Calculated properties

Within HSE06 ΔSCF, a Hf atom (bonded to 1 H at 1.83 Å and 6 O at 2.05 to 2.38 Å; bonded to the added H; 0.1 Å into the amorphous SiO2 from the interface) at interstitial H (charge -1; 1.8 Å into the amorphous SiO2 from the interface) in a stack of HfO2 on SiO2 (both amorphous) (remark: atoms' shifts narrowly missed their lab check; one small model of the interface; the frozen core made Hf's shifts 21% too large in test molecules; includes this model's interface dipole) is found to have a core-level shift (CLS) of Hf 4f from its mean binding energy inside the pristine (defect-free) amorphous HfO2 of -0.23 eV.
In incorporated on the Hf sublattice paired with S incorporated on the O sublattice (In_{Hf}–S_{O}) in baddeleyite-type hafnium oxide (charge +3, on the O site with 4 Hf at 2.14 to 2.25 Å, atom: Hf with 6 O at 1.97 to 2.34 Å and 1 S at 2.67 Å, 2.4 Å from the defect) was studied in HSE06 ΔSCF on r2SCAN geometries (remark: such values missed their lab check, which had only other elements; the frozen core may make Hf's shifts 10 to 20% too large), where its ΔE_B(Hf 4f) relative to the perfect crystal equals 0.44 eV.